Calculated properties

Compound  System  Theory  Remark  Result
SiO₂(amorphous)/HfO₂(largely crystalline) with a layer of 75% Lu–25% Gd mixed oxide  -  r²SCAN  a learned potential made the glass  threshold shift -0.373 V; added thickness 2.473 Å; energy per cation from its crystalline oxide 0.120 eV
I41/amd BaCu2O2(001) on F-43m ZnSe(100)  -  r2SCAN+rVV10  -  work of separation 1.28 J/m²; shortest distance across 1.91 Å; interface dipole -2.04 eV
AlGaN₂ (0001̄) covered by ZrGe₂  -  r²SCAN  -  interface energy 1.10 J/m²
film of YOF (0001) on Ca₂Si (100)  -  r2SCAN+rVV10  -  work of separation 0.45 J/m²; shortest distance across 2.28 Å; interface dipole -0.77 eV
Ni (001)/HfGeO₄ (112)  -  r2SCAN+rVV10 with HSE06 band edges  -  electron barrier 2.83 eV
As₂Te₃ (100)/NdOBr (001) heterojunction  -  r2SCAN+rVV10 with HSE06 band edges  4f levels left out  valence offset (film less substrate) 2.75 eV; conduction offset (film less substrate) -2.08 eV
InGaAs₂ (001) covered by AuGa  -  r²SCAN  -  interface energy 0.59 J/m²
a-HfSiO₄–largely disordered TlW interface, with 2 O/nm² at the interface  -  r²SCAN  a learned potential made the glass; this method failed its lab check  effective work function 4.330 eV
I41/amd TiO2(101) on P21/m HfSe3(001)  -  r2SCAN+rVV10  -  work of separation 0.30 J/m²; shortest distance across 3.09 Å; interface dipole 0.34 eV
Bi₂Sn₂O₇ (110) covered by bcc W (110)  -  r2SCAN+rVV10 with HSE06 band edges  this method failed a lab check: a barrier's change between two metals on one substrate  hole barrier 2.71 eV
film of IrAs₃ (110) on SnS (100)  -  r2SCAN+rVV10  -  work of separation 0.95 J/m²; shortest distance across 2.38 Å; interface dipole 0.47 eV
Gd₂O₃ (110) covered by PrCd (110)  -  r2SCAN+rVV10 with HSE06 band edges  this method failed a lab check: a barrier's change between two metals on one substrate; 4f levels left out  electron barrier 0.95 eV; hole barrier 4.45 eV
Al0.0625Ga0.9375N/Al0.5Ga0.5N on ZnO(0001)  -  HSE06 + SOC  this method failed a lab check: barrier for holes  hole barrier from the first layer into the second 0.237 eV
N solute in Pd at 800 K  -  r²SCAN  -  free energy of segregation to grain boundaries -0.311 eV; segregation energy at the deepest site -0.595 eV; volume added per dissolved atom 11.702 Å³
interface between a-Al₀.₆Si₀.₄N₁.₁₃ and Si  -  r²SCAN  a learned potential made the glass; this method failed its lab check  insulator density 2.848 g/cm³; insulator's optical permittivity 4.014
P in place of Si at the interface of SiO2 on Si(111), abrupt model  1.95×10¹⁴ per cm²  HSE06  includes band bending; an idealized interface; this method failed its lab check  potential step from the dopant (rise of SiO2's bands against Si's) -0.68 eV
InF₃ (0001)/SrCaSn (001) heterojunction  -  r2SCAN+rVV10 with HSE06 band edges  -  valence offset (film less substrate) -6.33 eV; conduction offset (film less substrate) -0.51 eV
cubic CdSe (110)/PbSe (110) heterojunction  -  r2SCAN+rVV10 with HSE06 band edges  -  valence offset (film less substrate) -0.98 eV
GeSe (100)/PbO (100) heterojunction  -  r2SCAN+rVV10 with HSE06 band edges  -  valence offset (film less substrate) 0.74 eV; conduction offset (film less substrate) -0.83 eV
P42/ncm AuI(001) on P212121 Rb2S5(001)  -  r2SCAN+rVV10 with HSE06 band edges  -  valence offset (film less substrate) 0.03 eV; conduction offset (film less substrate) -0.62 eV
substitutional Mg on Ge or Si sites at the Ge/Si(001) interface  1.69×10¹⁴ per cm²  r²SCAN  -  segregation energy (from the interior of Si) -0.97 eV; segregation energy (from the interior of Ge) 0.08 eV; partition energy (inside Ge less inside Si) -1.05 eV
Sc3Si5 on Si(110), with segregated Zn  -  r²SCAN  -  interface energy 0.85 J/m²
diamond (001) covered by TiAl  -  r2SCAN with HSE06 band edges  this method failed its lab check  electron barrier 3.73 eV; hole barrier 1.56 eV
SrBi₂Ta₂O₉ (100) covered by Cu (100)  -  r2SCAN+rVV10 with HSE06 band edges  this method failed a lab check: a barrier's change between two metals on one substrate  electron barrier 0.73 eV; hole barrier 3.00 eV